First-principles data

Task: estimate the hybrid DFT (HSE06) result for a Zr atom (bonded to 8 O at 2.06 to 2.57 Å; 2.3 Å into the amorphous ZrO2 from the interface) in a stack of a-ZrO₂ on a-Al₂O₃ (remark: one small model of the interface).
Answer: IAO-derived net atomic charge q(Zr) in the ground state 1.65 e